Simulation summary

[scalar-relativistic PBE0] free pair of neutral titanium atoms, lowest electronic state found, head-on collision, by centre-of-mass energy (remark: not checked against measurements): r_min at 1000 eV = 0.4895 angstrom, r_min at 3000 eV = 0.328 angstrom
[CCSD(T)//ωB97X-D3(BJ)] dissociative electron attachment to gas-phase CH₂FCH₂ forming CH₂⁻ and CH₂F, parent molecule: 2-fluoroethyl radical (remark: not checked against measurements): thermochemical threshold Eth(0 K) = 3.62 eV
[PBEsol + a wind-force scattering model] orthorhombic Ni₂Si (Pnma), jump of one host Ni atom into a neighboring Ni vacancy, 2.54 Å jump with fractional vector -0.29, -0.5, 0.15, from the 4c Ni site whose nearest neighbor is Si at 2.32 Å to the 4c Ni site whose nearest neighbor is Si at 2.29 Å (remark: the same calculation in r2SCAN missed its lab check; its sign is often wrong in transition metals): electron-wind coefficient K = Z*_wind ρ for current along the jump (negative for a push along the electron flow) = -138 μΩ·cm
[PBE0-D3(BJ)//ωB97X-D3(BJ)] the gas-phase dissociative electron attachment e⁻ + TiCl3(StBu) → TiCl3⁻ + StBu (remark: not checked against measurements): thermochemical threshold Eth(0 K) = 0.67 eV
[PBEsol ΔSCF on HSE06 geometries] all-amorphous Al₂O₃-on-InGa₃Zn₂O₈ stack, O atom (bonded to 3 Al at 1.77 to 1.87 Å; 2.4 Å from the defect's centre; 5.3 Å into the amorphous Al2O3 from the interface) at an O vacancy (charge 0; 5.2 Å into the amorphous Al2O3 from the interface) in a stack (remark: atoms' shifts narrowly missed their lab check; one small model of the interface; includes this model's interface dipole): O 1s BE shift (reference: mean peak position inside the amorphous InGa₃Zn₂O₈, defect absent) = 0.13 eV, O 1s ΔBE (initial-state part, ref. mean BE inside a-InGa₃Zn₂O₈ without the defect) = -0.68 eV, core-hole relaxation contribution to the O 1s chemical shift vs. the defect-free a-InGa₃Zn₂O₈ interior average = 0.81 eV
[HSE06 + Boltzmann transport with a constant mean free path] hexagonal YRh₃B₂ (P6/mmm), r2SCAN structure (remark: the same calculation in r2SCAN missed its lab check; so anisotropic that a polycrystal's value can lie far from the mean): apparent carrier concentration from the magnitude of the mean Hall coefficient at 295 K = 1.78 ×10²² cm⁻³, μH/λ at 295 K (mean free path λ in nm) = 2.83 cm2/V·s
[DD-PBE0] interstitial Cl in amorphous In-Ga-Zn oxide (In:Ga:Zn = 1:2:1), at a site where it rests at charge -1 as a chloride ion, with Cl bonded to Zn at 2.31 Å, In at 2.96 Å, In at 2.99 Å, Fermi level at the conduction band minimum, against ½Cl2 (remark: a learned potential made the glass; not checked against measurements; one site in one model): E_f (q = -1) = -2.15 eV
[r2SCAN molecular dynamics] bare Cu(111) slab, one impact of a neutral 25 eV Ar atom, incident along the normal, on a line that passes 1.39 Å from Cu at the top and 1.43 Å from Cu at the top, slab at 0 K, depths below the host's highest atom, negative above it (remark: one trajectory, not a mean): lattice kinetic energy of the slab at time 36.6 fs = 8.33 eV, lattice kinetic energy of the slab at time 78.4 fs = 13.12 eV, lattice kinetic energy of the slab at time 111.6 fs = 7.55 eV, lattice kinetic energy of the slab at time 140.1 fs = 6.36 eV, lattice kinetic energy of the slab at time 168.5 fs = 7.53 eV, lattice kinetic energy of the slab at time 192.2 fs = 7.12 eV